DFT results

Q: What does r2SCAN+SOC give for the (100) facet of ZrTiAs (#139) (7.5 Å film)?
A: The work function Φ is 3.73 eV.

Task: estimate the PBEsol+SOC result for the (100) facet of BaAgSn (#129) (9.7 Å film).
Answer: work function Φ 3.03 eV